First-principles data

compound	case	functional	remark	shortest bond from adsorbate F to surface Si [Å]
atomic F adsorbed on 4H-SiC(000-1), with one H on each top C atom	coverage of 1.02 nm⁻²	r2SCAN+rVV10	a bond of the surface opens	1.64
F adatom on Si-precovered tetragonal MoSi₂(112) (Si termination plus 16.9 Si adatoms/nm²)	cell cross-section 1.24 nm^2	rev-vdW-DF2	the surface itself rearranges; the layer rearranges into a lower form than its reference; the layer has a lower arrangement that the search missed	1.63